Calculated properties

reaction MoO2F(g) → MoOF(g) + O(g) by B2GP-PLYP-D3(BJ)//ωB97X-D3(BJ) (remark: not checked against measurements) -> bond strength (BDE, 0 K) 6.47 eV
gas-phase reaction SiCl3(CH2CH2CH3) + Si(NH2)(OSiH3)3 → SiCl2(NH2)(CH2CH2CH3) + SiCl(OSiH3)3, second reactant: a molecular model of an amino group on oxide; surface modeled: silicon oxynitride by PBE0-D3(BJ)//ωB97X-D3(BJ) (remark: not checked against measurements) -> singlet TS enthalpy at 298 K with respect to the isolated reactants (step 2 of 2) 37.7 kJ mol⁻¹
amorphous In-Ga-Zn oxide (In:Ga:Zn = 1:1:4), O atom (bonded to 1 In and 3 Zn at 1.85 to 2.20 Å), defect-free, quenched sample 2 by HSE06 on r2SCAN geometries (remark: such values missed their lab check; a learned potential made the glass) -> oxygen-17 quadrupolar coupling C_Q 1.90 MHz
gaseous CF3CH2CH3, name: 1,1,1-trifluoropropane by binary-encounter-Bethe (BEB) theory on Hartree-Fock orbitals with an ωB97M-V threshold (remark: not checked against measurements) -> ⟨σ_ion v⟩ for Maxwellian electrons at kT_e = 2 eV 4.4e-17 m³/s, ⟨σ_ion v⟩ for Maxwellian electrons at kT_e = 3 eV 5.9e-16 m³/s, ⟨σ_ion v⟩ for Maxwellian electrons at kT_e = 5 eV 5.8e-15 m³/s, ⟨σ_ion v⟩ for Maxwellian electrons at kT_e = 10 eV 4.2e-14 m³/s